Simulation summary

[Ge(C$_{6}$H$_{4}$NO$_{2}$)(OH)$_{4}$]− in water, octahedral, singlet, ligand bound by 1 carboxyl O and 1 ring N; ligand, in any protonation state: picolinate; B3LYP-D4/C-PCM with no outer waters; highest harmonic vibrational frequency 3808 cm⁻¹
[Sc(SO$_{4}$)$_{2}$(H$_{2}$O)$_{4}$]− in water, pentagonal bipyramidal, singlet, ligand bound by 3 sulfuryl O; ligand, in any protonation state: sulfate; B3LYP-D4/C-PCM with no outer waters; highest harmonic vibrational frequency 3841 cm⁻¹
[Ni(NH$_{3}$)(H$_{2}$O)$_{5}$]3+ cation in aqueous media, octahedrally coordinated, doublet spin state; B3LYP-D4/C-PCM with no outer waters; highest harmonic vibrational frequency 3771 cm⁻¹
neutral complex [Ru(C$_{2}$H$_{3}$O$_{2}$)$_{2}$(H$_{2}$O)$_{4}$] in water, octahedral, singlet, ligand bound by 2 carboxyl O; ligand, in any protonation state: acetate; B3LYP-D4/C-PCM with no outer waters; highest harmonic vibrational frequency 3809 cm⁻¹